Simulation summary

## Cs2Li4AsSb (space group Pmm2), neutral Cs vacancy (16-fold site), 32-atom cell
PBEsol results
theoretical widest gap near the Fermi level: 0.862 eV
theoretical gap between filled and empty levels: 0.000 eV

## Ga6AlP5As2 (space group Cm), neutral As vacancy (site 2 of 2), 42-atom cell, from the pure elements
LDA results
remark: doubtful: it includes the strain energy of another functional's geometry
formation energy: 3.63 eV

## Ga3AlAs4 (space group P3m1)
HSE06@PBE results
theoretical widest gap near the Fermi level: 1.385 eV
theoretical gap between filled and empty levels: 1.385 eV
measured: Ga0.75Al0.25As (alloy, F-43m): band gap 1.81 eV (film, 300 K, direct, reflectivity)

## TiNb2V3N6 (space group P1), neutral vanadium vacancy (site 3 of 3), 36-atom cell, from the pure elements
SevenNet-l3i5 (machine-learned potential) results
formation energy: 1.07 eV

## Pt5CdP (space group P4/mmm), Al substituting for Cd, 1 in 4
rVV10 results
density of states within about 0.4 eV of the Fermi level: 0.422 states/eV per atom

## Au2InSn3 (space group P-6m2), Zn dopant on an Au site (next to 1 Au, 1 In and 6 Sn), 1 in 12
MACE-MPA-0 (machine-learned potential) results
substitution energy: 0.38 eV

## LaIrPtSi2(100) surface (space group P4/nmm), 6.3 Å film
vdW-DF-cx results
work function: 3.79 eV

## RuRhAlSi (space group F-43m), neutral Al-on-Si antisite, 32-atom cell, from the pure elements
SCAN results
remark: doubtful: it includes the strain energy of another functional's geometry
formation energy: -1.46 eV

## Li2MnTeO6(100) surface (space group C2), 7.1 Å film
HSE06 results
theoretical band gap: 2.79 eV

## TiTa8(100) surface (space group I4/mmm), 14.7 Å film
PBEsol results
work function: 3.90 eV

## Zr4TaN4 (space group I4/m), neutral Ta vacancy, 36-atom cell
r²SCAN+SOC results
density of states within about 0.4 eV of the Fermi level: 0.304 states/eV per atom

## ZrCoZn (space group P-62m)
PBEsol results
bulk modulus: 153 GPa

## In4Ga2P5As (space group Cm), S dopant on a P site (site 2 of 5), 1 in 15
PET-MAD-S 1.6 (machine-learned potential) results
substitution energy: -0.50 eV

## NaICl2(10-10) surface (space group P6_3/mmc), 11.4 Å film
HSE06 results
mean distance to the nearest neighbour: 2.617 Å
distance between the film's outermost nuclei: 10.23 Å
shortest distance between two atoms: 2.551 Å

## NaAg2BiBr6 (space group R3), Pt substituting for Na, 1 in 4
LDA results
remark: doubtful: it includes the strain energy of another functional's geometry
substitution energy: 4.48 eV

## Cu2InAlTe4 (space group I-42m)
r²SCAN results
volume: 28.8 Å³/atom

## TiSiO4 (space group F-43m)
HSE06 results
theoretical widest gap near the Fermi level: 5.861 eV
theoretical gap between filled and empty levels: 5.861 eV

## YAg6Al4 (space group P-6m2), neutral native Ag interstitial, 33-atom cell, from the pure elements
PBEsol results
formation energy: 1.66 eV

## Ag2CdGeS4(100) surface (space group I-42m), 8.4 Å film
r²SCAN results
surface energy: 0.76 J/m2

## SrRuP (space group P4/nmm)
r²SCAN results
density of states within about 0.2 eV of the Fermi level: 0.534 states/eV per atom

## CaMgS2(001) surface (space group Cmcm), 16.4 Å film
HISS results
theoretical smallest direct gap: 4.769 eV

## Sr2Rh(110) surface (space group Fm-3m), 10.2 Å film
r²SCAN results
mean distance to the nearest neighbour: 3.011 Å
distance between the film's outermost nuclei: 7.833 Å
shortest distance between two atoms: 2.944 Å

## PtFeO2, (11-20)-oriented film, about 8 Å thick (on the ordered crystal's own axes), with Co for the outermost Fe
HSE03 results
theoretical band gap: 0.00 eV

## ReO3-type tungsten trioxide, Re dopant on a W site, 11.1% Re
HSE06 results
remark: doubtful: the cells may differ in a second way, such as a distortion that only some of them made, so their differences needn't come from the stated change
theoretical widest gap near the Fermi level: 1.532 eV
measured: undoped WO3 (γ, monoclinic I): band gap 2.6 eV (298 K)